[r2SCAN] CrSnO2 in P63/mmc, #194, Bi_{Sn} center, 1/8 substitution: lattice constant a = 3.071 Å, lattice constant c = 13.13 Å, mean distance from the doped site to its 2 nearest neighbours = 2.340 Å, change in volume per atom = 1.168 %
[r2SCAN] Rh3Pt5 in I4/mmm, #139, Ni_{Pt} center (next to 6 Pt and 6 Rh), 1/20 substitution: lattice constant a = 5.485 Å, lattice constant c = 7.781 Å, mean distance from the doped site to its 12 nearest neighbours = 2.705 Å, change in volume per atom = -0.459 %
[HSE06] ordered AgTe0.5S1.5 in Cc, #9, Se_{S} center (site 3 of 3), 4.17% Se substitution: lattice constant a = 6.873 Å, lattice constant b = 11.68 Å, lattice constant c = 8.028 Å, mean distance from the doped site to its 4 nearest neighbours = 2.664 Å, change in volume per atom = 0.576 %
[r2SCAN] Ba2AuCuAs2 in P-6m2, #187: lattice constant a = 4.472 Å, lattice constant c = 9.174 Å
[r2SCAN] Co2FeAl in Fm-3m, #225, W_{Al} center, 1/8 substitution: lattice constant a = 5.696 Å, mean distance from the doped site to its 8 nearest neighbours = 2.459 Å, change in volume per atom = 1.958 %
[r2SCAN] delafossite LaCuO2 in R-3m, Cd substituting for La, 1 in 8: lattice constant a = 3.814 Å, lattice constant c = 16.95 Å, mean distance from the doped site to its 6 nearest neighbours = 2.404 Å, change in volume per atom = -1.653 %
[r2SCAN] MgPd2Ag6 in C2/m, #12: lattice constant a = 12.37 Å, lattice constant b = 4.004 Å, lattice constant c = 6.394 Å, density = 9.793 g/cm³, mean distance to the nearest neighbour = 2.816 Å, β of the conventional cell = 108.8 °
[r2SCAN+D3(BJ)] TaSn4S7Se3 in P3m1, #156, Ga_{Sn} center (site 3 of 4), 1/12 substitution: lattice constant a = 3.625 Å, lattice constant c = 30.18 Å, mean distance from the doped site to its 6 nearest neighbours = 2.538 Å, change in volume per atom = -1.163 %